Simulation summary

According to DFT-HSE06, Tm2S3 [Pnma] (remark: 4f levels left out) has a theoretical minimum direct energy gap of 1.41 eV.